Calculated properties

We ran DFT-r2SCAN on CsRbThSnS$_4$ [P2/m] and found that its frequency of the lowest Γ-point optical mode (negative values denote imaginary frequencies) is -27.21 cm⁻¹. We ran EAM (force field) on PtAu [R-3m] and found that its frequency of the lowest Γ-point optical mode (negative values denote imaginary frequencies) is 57.86 cm⁻¹. We ran DFT-PBEsol on BaCaZnBi2 [Cmc21] (+1.5% biaxial strain in the (001) plane) and found that its frequency of the lowest Γ-point optical mode (negative values denote imaginary frequencies) is 39.30 cm⁻¹. We ran SevenNet-0 (machine-learned potential) on MnGaSi [I4/mmm] (+2% biaxial strain in the (001) plane) and found that its frequency of the lowest Γ-point optical mode (negative values denote imaginary frequencies) is 60.74 cm⁻¹. When LaRu$_2$Ga$_2$C [P4/mmm] is calculated with PET-OMAD-S (machine-learned potential), the frequency of the lowest Γ-point optical mode (negative values denote imaginary frequencies) is -51.51 cm⁻¹. We ran DFT-HSE06 on PdInAgCu [P4mm] and found that its frequency of the lowest Γ-point optical mode (negative values denote imaginary frequencies) is 98.87 cm⁻¹. When ReNi$_8$ [I4/mmm] is calculated with MACE-MPA-0 (machine-learned potential), the frequency of the lowest Γ-point optical mode (negative values denote imaginary frequencies) is 136.8 cm⁻¹. When HgZn3S2Se2 [Pm] (+1% uniaxial strain along [100]) is calculated with Stillinger-Weber (force field), the frequency of the lowest Γ-point optical mode (negative values denote imaginary frequencies) is 65.29 cm⁻¹. When Sn3GeO8 [Cmmm] is calculated with DFT-r2SCAN, the frequency of the lowest Γ-point optical mode (negative values denote imaginary frequencies) is 125.3 cm⁻¹, the κ$_l$,avg (300 K) is 29.04 W/m-K and the lattice thermal conductivity (κ$_{xx}$ + κ$_{yy}$ + κ$_{zz}$)/3 at room temperature with one isotope per element is 30.27 W/m-K. When HfTi$_2$Au$_2$NiAl$_3$ [Amm2] is calculated with MACE-MPA-0 (machine-learned potential), the frequency of the lowest Γ-point optical mode (negative values denote imaginary frequencies) is 81.95 cm⁻¹. We ran SevenNet-0 (machine-learned potential) on In$_3$Al$_2$P$_2$Sb$_3$ [R3m] (-3% equibiaxial strain in (0001)) and found that its frequency of the lowest Γ-point optical mode (negative values denote imaginary frequencies) is 24.40 cm⁻¹. We ran r2SCAN+D3(BJ) on tin disulfide (SnS$_2$) [R-3m] (ε_[1-100] = +3%, uniaxial) and found that its frequency of the lowest Γ-point optical mode (negative values denote imaginary frequencies) is 22.87 cm⁻¹.